Calculations on CaHOAt (010) (#12) (6.2-Å-thick slab) with PET-MAD-S 1.6 (machine-learned potential) yield a surface energy per unit area of 0.4 J m-2.